First-principles data

cubic Y$_{2}$O$_{3}$, $\mathrm{Hf_{Y}}$-$\mathrm{Ca_{Y}}$, charge -1, spin 1/2, on the Y site with 6 O at a mean 2.28 Å and the Y site with 6 O at a mean 2.28 Å, about C1 symmetry, nucleus: Y with 6 O at 2.27 to 2.35 Å, with the most spin by hybrid DFT (HSE06) (remark: hardly checked against measurements for such a metal; the orbital term is left out, and may be large; the isotropic part lacks core polarization) → isotropic ⁸⁹Y hyperfine coupling a -45.4 MHz, axial ⁸⁹Y hyperfine coupling b (A∥ = a + 2b) -2.06 MHz
SnO (P4/nmm), litharge structure, in tension along [001], other stresses relaxed by r2SCAN+rVV10 → true tensile stress (at 10% tensile strain) 1.85 GPa, true tensile stress (at 10.6% tensile strain) 1.89 GPa, true tensile stress (at 11.2% tensile strain) 1.92 GPa, true tensile stress (at 11.9% tensile strain) 1.94 GPa, true tensile stress (at 12.5% tensile strain) 1.96 GPa, true tensile stress (at 13.1% tensile strain) 1.96 GPa
HBr adsorbate on hydroxylated α-phase Al$_{2}$O$_{3}$(0001) with surface densities of 5.1 nm⁻² terminal OH and 5.1 nm⁻² bridging OH, molecular adsorption, coverage 0.73 nm⁻² by r2SCAN+rVV10 (remark: at best metastable, as a reacted form is lower in r2SCAN+rVV10) → net Bader charge on the adsorbate 0.01 e, vacuum level shift on adsorption -0.05 eV
the reaction SiH2Cl2* → SiHCl2* + H* on Co/Si-terminated CoSi(100) precovered with 13.7 Si per nm², 1.17 nm² cell by RPBE//rev-vdW-DF2 (remark: the reactant is unbound in this method, so this means little) → activation barrier from the adsorbed reactant 0.60 eV